Relaxed structures from a DFT study of Hf on Si's site at the perfect 60° dislocation in Si (Fd-3m)

They can include metastable forms and reference structures, such as a clean host or a free molecule. Learned potentials proposed many of the starting structures, and made any amorphous part.

The defect in the dipole's cell (HfSi575, charge +2), relaxed in r2SCAN:
576
Lattice="18.2425 -18.9558 -1.0481 21.6862 18.9558 0.6063 0 0 15.3992" pbc="T T T"
Si 23.813 -0.384 -0.193
Si 25.956 0.47 -0.22
Si 17.619 -2.76 -0.066
Si 19.825 -16.2 0.011
Si 22.11 -15.398 0.023
Si 20.051 -6.714 0.049
Si 22.263 -5.913 0.047
Si 15.467 -3.601 0.002
Si 22.099 -3.548 -0.038
Si 24.304 -2.711 -0.032
Si 15.48 -15.42 0.07
Si 15.637 -13.072 0.137
Si 22.278 -13.027 0.072
Si 24.552 -12.259 0.112
Si 17.846 -12.246 0.088
Si 17.893 -9.885 0.106
Si 24.599 -9.86 0.108
Si 20.105 -9.079 0.081
Si 13.489 -6.85 0.143
Si 26.842 -6.619 0.121
Si 15.633 -5.957 0.083
Si 29.058 -3.252 0.14
Si 11.299 -3.176 0.14
Si 13.524 -9.173 0.172
Si 26.856 -9.055 0.169
Si 29.104 -5.741 0.19
Si 11.322 -9.927 0.339
Si 10.891 -0.928 0.33
Si 31.546 -2.58 0.383
Si 9.13 -6.143 0.479
Si 38.798 -0.424 0.517
Si 32.171 -0.248 0.548
Si 6.918 -6.793 0.604
Si 9.146 -3.858 0.591
Si 34.479 0.458 0.563
Hf 29.417 -0.212 0.723
Si 34.935 2.777 0.743
Si 4.997 -2.749 0.756
Si 30.728 3.707 0.867
Si 32.992 6.713 0.874
Si 5.438 -0.411 0.97
Si 7.711 0.314 1.038
Si 1.149 0.411 0.975
Si 30.775 6.013 0.997
Si 8.4 2.625 1.134
Si 28.604 9.857 1.136
Si 28.759 2.467 1.161
Si 10.841 3.298 1.341
Si 10.842 5.754 1.296
Si 26.468 6.773 1.326
Si 13.089 9.072 1.316
Si 26.414 9.1 1.302
Si 24.312 13.055 1.347
Si 17.676 5.917 1.432
Si 24.307 5.929 1.388
Si 13.094 6.644 1.359
Si 19.89 6.71 1.428
Si 19.84 9.075 1.4
Si 15.346 9.87 1.376
Si 22.053 9.875 1.373
Si 22.102 12.235 1.396
Si 15.396 12.266 1.377
Si 17.671 13.025 1.416
Si 24.467 15.409 1.422
Si 15.619 2.731 1.493
Si 22.317 2.754 1.533
Si 17.83 3.551 1.511
Si 24.48 3.577 1.465
Si 17.835 15.393 1.469
Si 20.123 16.189 1.478
Si 13.969 -0.454 1.672
Si 20.527 -0.406 1.72
Si 16.108 0.393 1.66
Si 22.706 0.413 1.725
Si 27.112 -0.082 1.825
Si 18.761 -15.396 1.945
Si 18.749 -3.563 1.876
Si 25.551 -3.419 1.923
Si 14.371 -2.806 1.921
Si 20.935 -2.753 1.864
Si 16.522 -16.233 1.971
Si 18.936 -13.033 2.003
Si 21.176 -12.227 1.996
Si 21.23 -9.854 2.005
Si 16.795 -9.095 2.034
Si 23.47 -9.056 2.022
Si 16.736 -6.741 2.009
Si 23.436 -6.666 1.984
Si 18.921 -5.923 1.964
Si 25.676 -5.827 2.024
Si 12.359 -3.912 2.044
Si 27.813 -2.496 2.031
Si 14.572 -12.26 2.068
Si 14.609 -9.925 2.095
Si 27.977 -9.907 2.111
Si 30.237 -6.597 2.143
Si 12.431 -6.196 2.119
Si 32.526 -5.863 2.245
Si 10.232 -9.183 2.298
Si 32.65 -3.473 2.309
Si 10.227 -6.88 2.362
Si 34.998 -2.753 2.355
Si 5.87 -5.97 2.549
Si 8.127 -2.951 2.548
Si 35.502 -0.422 2.456
Si 37.773 0.385 2.454
Si 31.049 0.691 2.537
Si 5.943 -3.643 2.651
Si 33.927 3.619 2.69
Si 10.845 -0.897 2.775
Si 31.721 2.927 2.792
Si 34.05 5.943 2.783
Si 2.194 -0.401 2.901
Si 4.48 0.406 2.937
Si 8.567 -0.668 2.959
Si 4.956 2.745 2.996
Si 29.716 6.783 2.956
Si 29.696 9.092 3.025
Si 7.301 3.471 3.06
Si 7.423 5.865 3.093
Si 27.773 3.481 3.153
Si 27.6 5.864 3.162
Si 9.71 6.61 3.197
Si 11.964 9.917 3.22
Si 25.323 9.911 3.214
Si 12.147 2.63 3.32
Si 14.285 5.885 3.305
Si 16.52 6.698 3.343
Si 23.197 6.722 3.309
Si 16.484 9.078 3.309
Si 23.143 9.077 3.289
Si 18.724 9.862 3.324
Si 18.778 12.231 3.338
Si 25.354 12.242 3.258
Si 21.02 13.028 3.331
Si 25.584 2.819 3.418
Si 14.393 3.501 3.381
Si 21.18 3.561 3.438
Si 21.009 5.919 3.358
Si 21.196 15.389 3.393
Si 23.44 16.215 3.372
Si 12.685 0.311 3.501
Si 18.992 2.753 3.456
Si 17.214 -0.417 3.626
Si 19.379 0.406 3.619
Si 23.874 -0.39 3.69
Si 15.482 -3.597 3.847
Si 22.106 -3.547 3.808
Si 17.63 -2.76 3.791
Si 24.323 -2.724 3.836
Si 26.02 0.511 3.765
Si 19.824 -16.198 3.861
Si 15.473 -15.425 3.903
Si 22.106 -15.392 3.871
Si 22.276 -13.023 3.92
Si 17.846 -12.248 3.934
Si 20.105 -9.079 3.927
Si 20.051 -6.713 3.893
Si 15.64 -5.952 3.938
Si 22.265 -5.913 3.895
Si 11.219 -2.999 3.851
Si 15.635 -13.073 3.973
Si 24.549 -12.256 3.957
Si 17.892 -9.886 3.952
Si 24.598 -9.86 3.955
Si 26.853 -9.056 4.013
Si 13.512 -6.87 4.047
Si 26.848 -6.625 3.969
Si 29.099 -5.734 4.035
Si 29.115 -3.273 3.997
Si 13.544 -9.18 4.052
Si 11.338 -9.903 4.198
Si 31.545 -2.628 4.228
Si 9.137 -6.105 4.312
Si 32.2 -0.321 4.286
Si 6.926 -6.775 4.439
Si 9.136 -3.805 4.412
Si 38.807 -0.429 4.372
Si 34.488 0.409 4.386
Si 5.02 -2.75 4.622
Si 34.935 2.741 4.571
Si 33.014 6.747 4.739
Si 1.136 0.415 4.819
Si 30.789 3.797 4.78
Si 5.537 -0.423 4.86
Si 30.8 6.089 4.867
Si 7.88 0.293 4.976
Si 8.434 2.631 4.994
Si 28.606 9.869 4.969
Si 10.849 5.758 5.149
Si 26.469 6.76 5.055
Si 26.419 9.092 5.089
Si 10.857 3.307 5.199
Si 24.304 5.943 5.231
Si 13.099 6.647 5.209
Si 13.091 9.075 5.166
Si 15.348 9.871 5.225
Si 22.054 9.876 5.221
Si 22.104 12.237 5.247
Si 15.398 12.266 5.229
Si 24.316 13.055 5.203
Si 15.608 2.732 5.339
Si 28.712 2.924 5.252
Si 24.455 3.597 5.322
Si 17.673 5.915 5.282
Si 19.887 6.71 5.279
Si 19.839 9.076 5.25
Si 17.673 13.021 5.266
Si 17.844 15.387 5.323
Si 24.48 15.412 5.284
Si 20.125 16.186 5.328
Si 22.305 2.757 5.374
Si 17.825 3.547 5.36
Si 13.836 -0.497 5.494
Si 16.002 0.383 5.493
Si 20.529 -0.41 5.559
Si 22.689 0.414 5.558
Si 18.756 -3.567 5.728
Si 20.94 -2.755 5.714
Si 27.252 -0.324 5.693
Si 16.512 -16.232 5.816
Si 18.754 -15.402 5.796
Si 21.169 -12.237 5.848
Si 23.417 -6.699 5.834
Si 18.931 -5.925 5.815
Si 12.288 -3.736 5.808
Si 25.539 -3.503 5.792
Si 14.374 -2.805 5.758
Si 18.929 -13.04 5.853
Si 14.598 -12.272 5.922
Si 21.219 -9.868 5.855
Si 16.804 -9.092 5.885
Si 23.458 -9.079 5.872
Si 16.746 -6.737 5.859
Si 12.388 -6.061 5.935
Si 25.651 -5.883 5.874
Si 27.788 -2.637 5.864
Si 14.632 -9.946 5.954
Si 27.977 -9.904 5.959
Si 30.235 -6.6 5.988
Si 10.241 -9.144 6.143
Si 32.527 -5.871 6.103
Si 10.222 -6.842 6.204
Si 32.659 -3.487 6.152
Si 35.003 -2.758 6.207
Si 35.514 -0.428 6.298
Si 37.782 0.382 6.31
Si 31.406 0.642 6.256
Si 5.888 -5.968 6.4
Si 8.189 -2.952 6.419
Si 29.121 0.863 6.388
Si 5.987 -3.636 6.513
Si 34.001 3.629 6.533
Si 31.816 2.933 6.633
Si 34.078 5.953 6.631
Si 2.17 -0.399 6.735
Si 4.438 0.416 6.748
Si 4.953 2.749 6.837
Si 29.707 6.85 6.811
Si 8.767 -0.725 6.915
Si 7.3 3.485 6.9
Si 7.42 5.874 6.937
Si 29.702 9.147 6.874
Si 27.509 6.145 7.025
Si 9.709 6.616 7.044
Si 25.344 9.875 7.048
Si 27.576 3.861 7.055
Si 23.148 9.084 7.138
Si 11.965 9.919 7.07
Si 25.375 12.22 7.098
Si 12.151 2.602 7.18
Si 25.554 2.792 7.248
Si 14.393 3.493 7.236
Si 14.283 5.879 7.157
Si 21.016 5.921 7.206
Si 16.518 6.695 7.194
Si 23.203 6.734 7.158
Si 16.483 9.075 7.16
Si 18.723 9.86 7.176
Si 18.776 12.228 7.19
Si 21.016 13.025 7.181
Si 21.189 15.386 7.244
Si 23.427 16.216 7.218
Si 18.991 2.755 7.305
Si 21.177 3.561 7.287
Si 17.204 -0.414 7.441
Si 12.749 0.287 7.424
Si 19.376 0.406 7.449
Si 23.812 -0.401 7.512
Si 25.952 0.444 7.503
Si 17.622 -2.755 7.633
Si 19.827 -16.203 7.713
Si 22.11 -15.401 7.723
Si 20.047 -6.719 7.747
Si 22.259 -5.922 7.745
Si 15.472 -3.593 7.701
Si 22.1 -3.557 7.66
Si 24.308 -2.736 7.678
Si 15.485 -15.43 7.764
Si 15.641 -13.079 7.834
Si 22.275 -13.031 7.771
Si 24.549 -12.266 7.811
Si 17.847 -12.249 7.787
Si 17.893 -9.889 7.804
Si 24.595 -9.87 7.807
Si 20.103 -9.083 7.779
Si 13.501 -6.83 7.842
Si 26.843 -6.642 7.82
Si 15.642 -5.946 7.782
Si 29.099 -3.303 7.845
Si 11.299 -3.172 7.839
Si 13.544 -9.147 7.871
Si 26.851 -9.068 7.866
Si 29.097 -5.753 7.889
Si 11.344 -9.878 8.039
Si 10.89 -0.925 8.028
Si 31.542 -2.631 8.064
Si 9.131 -6.138 8.178
Si 38.811 -0.429 8.236
Si 32.241 -0.326 8.187
Si 34.514 0.398 8.239
Si 6.917 -6.785 8.303
Si 9.146 -3.854 8.29
Si 34.953 2.733 8.427
Si 4.997 -2.753 8.456
Si 30.801 3.845 8.579
Si 33.029 6.774 8.575
Si 5.433 -0.414 8.671
Si 7.707 0.312 8.738
Si 1.156 0.408 8.686
Si 30.815 6.128 8.694
Si 29.053 0.9 8.84
Si 8.399 2.623 8.833
Si 28.6 9.867 8.834
Si 28.644 3.15 8.961
Si 10.841 3.298 9.04
Si 10.841 5.753 8.995
Si 26.437 6.818 8.995
Si 13.089 9.069 9.015
Si 26.401 9.132 8.987
Si 24.318 13.042 9.041
Si 17.679 5.922 9.132
Si 24.294 5.94 9.084
Si 13.094 6.643 9.058
Si 19.893 6.714 9.127
Si 19.843 9.077 9.1
Si 15.348 9.864 9.078
Si 22.056 9.878 9.072
Si 22.103 12.236 9.096
Si 15.398 12.256 9.082
Si 17.672 13.019 9.121
Si 24.468 15.401 9.12
Si 15.622 2.735 9.194
Si 22.297 2.753 9.228
Si 17.833 3.556 9.212
Si 24.446 3.588 9.158
Si 17.843 15.386 9.179
Si 20.128 16.185 9.184
Si 13.97 -0.449 9.373
Si 20.516 -0.411 9.414
Si 27.179 -0.293 9.439
Si 16.108 0.396 9.361
Si 22.686 0.41 9.413
Si 18.759 -15.401 9.646
Si 18.749 -3.566 9.574
Si 25.536 -3.496 9.635
Si 14.375 -2.799 9.62
Si 20.932 -2.756 9.561
Si 16.523 -16.238 9.67
Si 18.931 -13.039 9.703
Si 21.169 -12.236 9.697
Si 21.22 -9.868 9.705
Si 16.798 -9.096 9.734
Si 23.457 -9.077 9.721
Si 16.737 -6.742 9.708
Si 23.417 -6.698 9.682
Si 18.921 -5.926 9.663
Si 25.651 -5.88 9.719
Si 12.363 -3.903 9.744
Si 27.775 -2.605 9.695
Si 14.581 -12.259 9.764
Si 14.615 -9.923 9.792
Si 27.975 -9.915 9.81
Si 30.231 -6.616 9.837
Si 12.438 -6.185 9.819
Si 10.241 -9.158 10
Si 32.521 -5.878 9.952
Si 32.641 -3.494 9.993
Si 31.159 0.709 9.996
Si 10.233 -6.86 10.064
Si 34.988 -2.76 10.058
Si 8.128 -2.95 10.249
Si 35.493 -0.429 10.167
Si 37.766 0.381 10.171
Si 5.87 -5.97 10.252
Si 5.944 -3.643 10.353
Si 31.759 2.936 10.446
Si 33.961 3.618 10.361
Si 10.844 -0.894 10.474
Si 34.061 5.948 10.47
Si 2.194 -0.406 10.611
Si 4.479 0.403 10.642
Si 8.567 -0.667 10.659
Si 4.953 2.742 10.698
Si 29.722 6.828 10.665
Si 29.703 9.129 10.732
Si 7.299 3.469 10.761
Si 7.421 5.861 10.793
Si 27.545 6.069 10.905
Si 9.709 6.606 10.897
Si 11.963 9.908 10.922
Si 25.325 9.907 10.926
Si 12.147 2.632 11.021
Si 27.618 3.757 10.953
Si 14.286 5.887 11.006
Si 16.522 6.698 11.046
Si 23.197 6.73 11.012
Si 16.485 9.079 11.014
Si 23.143 9.081 10.992
Si 18.726 9.862 11.028
Si 18.78 12.23 11.043
Si 25.356 12.239 10.962
Si 21.022 13.027 11.034
Si 25.544 2.805 11.094
Si 14.395 3.503 11.083
Si 21.181 3.563 11.143
Si 21.011 5.92 11.06
Si 21.196 15.388 11.1
Si 23.442 16.208 11.075
Si 12.686 0.313 11.201
Si 18.994 2.754 11.16
Si 17.214 -0.416 11.327
Si 19.378 0.407 11.317
Si 26.031 0.489 11.326
Si 23.879 -0.389 11.354
Si 15.485 -3.596 11.547
Si 22.098 -3.553 11.507
Si 17.632 -2.759 11.489
Si 24.31 -2.732 11.52
Si 19.819 -16.2 11.564
Si 15.469 -15.431 11.598
Si 22.102 -15.395 11.573
Si 22.272 -13.028 11.621
Si 17.841 -12.252 11.635
Si 20.101 -9.083 11.628
Si 20.047 -6.718 11.594
Si 15.643 -5.95 11.638
Si 22.26 -5.919 11.593
Si 11.22 -2.995 11.553
Si 15.631 -13.077 11.672
Si 24.546 -12.263 11.658
Si 17.889 -9.89 11.654
Si 24.592 -9.869 11.655
Si 13.551 -9.176 11.749
Si 26.848 -9.07 11.714
Si 13.516 -6.867 11.747
Si 26.835 -6.646 11.667
Si 29.085 -5.759 11.729
Si 29.076 -3.313 11.672
Si 11.345 -9.895 11.894
Si 31.49 -2.644 11.893
Si 32.025 -0.314 11.95
Si 9.14 -6.099 12.017
Si 34.379 0.416 12.05
Si 6.928 -6.768 12.147
Si 9.138 -3.8 12.115
Si 38.791 -0.427 12.088
Si 5.022 -2.75 12.324
Si 34.928 2.734 12.254
Si 30.836 3.806 12.444
Si 33.027 6.757 12.428
Si 1.127 0.413 12.528
Si 5.541 -0.423 12.562
Si 30.817 6.098 12.557
Si 7.882 0.293 12.677
Si 8.434 2.631 12.695
Si 28.608 9.878 12.683
Si 26.454 6.807 12.843
Si 26.412 9.127 12.834
Si 28.705 3.099 12.887
Si 10.857 3.307 12.9
Si 10.848 5.758 12.85
Si 24.302 5.946 12.934
Si 13.098 6.647 12.912
Si 13.09 9.074 12.868
Si 15.346 9.872 12.932
Si 22.055 9.874 12.926
Si 22.105 12.235 12.95
Si 15.395 12.268 12.935
Si 24.319 13.05 12.91
Si 15.608 2.731 13.041
Si 24.466 3.6 13.021
Si 17.674 5.913 12.984
Si 19.889 6.708 12.982
Si 19.841 9.073 12.953
Si 17.67 13.023 12.971
Si 17.831 15.391 13.028
Si 24.483 15.408 12.987
Si 20.117 16.187 13.033
Si 22.312 2.759 13.082
Si 17.826 3.545 13.063
Si 13.837 -0.498 13.195
Si 16.004 0.382 13.195
Si 22.703 0.418 13.24
Si 20.539 -0.407 13.253
Si 27.177 -0.315 13.301
Si 18.755 -3.566 13.429
Si 20.939 -2.753 13.412
Si 16.498 -16.23 13.518
Si 18.745 -15.403 13.497
Si 21.166 -12.238 13.548
Si 23.413 -6.698 13.534
Si 18.93 -5.925 13.515
Si 12.288 -3.739 13.508
Si 25.519 -3.5 13.484
Si 14.375 -2.806 13.458
Si 27.762 -2.615 13.526
Si 18.925 -13.041 13.553
Si 14.593 -12.275 13.621
Si 21.218 -9.868 13.556
Si 16.802 -9.094 13.586
Si 23.457 -9.078 13.572
Si 16.746 -6.739 13.56
Si 12.388 -6.065 13.635
Si 25.648 -5.881 13.569
Si 14.629 -9.95 13.654
Si 27.975 -9.903 13.661
Si 30.232 -6.594 13.682
Si 10.243 -9.151 13.843
Si 32.517 -5.851 13.805
Si 32.624 -3.452 13.834
Si 28.983 1.002 13.841
Si 10.223 -6.848 13.906
Si 34.975 -2.743 13.907
Si 35.417 -0.402 13.985
Si 37.725 0.39 14.009
Si 31.305 0.674 13.957
Si 5.888 -5.966 14.106
Si 8.19 -2.951 14.122
Si 5.988 -3.635 14.216
Si 34.004 3.624 14.217
Si 31.818 2.939 14.322
Si 34.071 5.947 14.325
Si 2.175 -0.398 14.433
Si 4.442 0.417 14.448
Si 4.954 2.75 14.538
Si 29.719 6.83 14.515
Si 8.77 -0.725 14.617
Si 7.3 3.486 14.601
Si 7.42 5.875 14.639
Si 29.707 9.131 14.579
Si 9.709 6.616 14.746
Si 27.538 6.079 14.774
Si 23.148 9.08 14.843
Si 11.963 9.92 14.774
Si 25.34 9.887 14.784
Si 25.373 12.228 14.815
Si 12.15 2.6 14.88
Si 25.599 2.813 14.94
Si 14.391 3.491 14.936
Si 27.701 3.779 14.878
Si 14.282 5.877 14.858
Si 21.017 5.917 14.91
Si 16.517 6.692 14.895
Si 23.206 6.727 14.866
Si 16.482 9.073 14.861
Si 18.721 9.859 14.876
Si 18.776 12.227 14.89
Si 21.016 13.024 14.882
Si 21.189 15.385 14.943
Si 23.427 16.217 14.917
Si 18.994 2.751 15.008
Si 21.184 3.556 14.993
Si 17.209 -0.417 15.142
Si 12.749 0.285 15.124
Si 19.387 0.402 15.148
